Within r²SCAN, Np4Se7S3 in Pm is found to have a formation energy of -1.49 eV/atom.
Within r²SCAN, orthorhombic CrO$_{6}$RuSr$_{2}$ in Cmc2$_{1}$ is found to have a formation energy of -2.40 eV/atom.
Within r²SCAN, orthorhombic GaMn$_{2}$Rh in Pmmn is found to have a formation energy of -0.39 eV/atom.
Within HSE, hexagonal NaNbO$_{2}$ in P6$_{3}$/mmc is found to have a formation energy of -2.32 eV/atom.
cubic Hf in Pm$\bar{3}$n was studied in GGA-PBE, where its formation energy equals 0.25 eV/atom.
Within r2SCAN+U, BaMo2O4 in P2/c is found to have a formation energy of -2.28 eV/atom.
monoclinic CrI$_{4}$Rb$_{2}$ in P2$_{1}$/c was studied in r2SCAN+rVV10, where its formation energy equals -1.20 eV/atom.
Within GGA-PBE, BaRu2O6 in P-31m is found to have a formation energy of -1.49 eV/atom.
tetragonal Li$_{2}$O$_{4}$W in I$\bar{4}$2d was studied in HSE, where its formation energy equals -2.26 eV/atom. As measured, Li2O4W (R-3) has a formation enthalpy of -1603 kJ/mol.
tetragonal Er$_{2}$InPd$_{2}$ in P4/mbm was studied in GGA-PBE, where its formation energy equals -0.88 eV/atom.
Within r2SCAN+rVV10, rocksalt SZr in Fm$\bar{3}$m is found to have a formation energy of -1.61 eV/atom.
Within r2SCAN+U, Sr3Cr10O16 in Pmm2 is found to have a formation energy of -2.44 eV/atom.
Within r²SCAN, LiYSF2 in Amm2 is found to have a formation energy of -3.23 eV/atom.
Sc2NiPtP2 in P21/m was studied in r²SCAN, where its formation energy equals -1.32 eV/atom.
Within r²SCAN, NaBa2CuO3 in P4/mmm is found to have a formation energy of -2.03 eV/atom.
Within r²SCAN, tetragonal Mn$_{3}$Na$_{2}$P$_{3}$Rb in P4/nmm is found to have a formation energy of -0.67 eV/atom.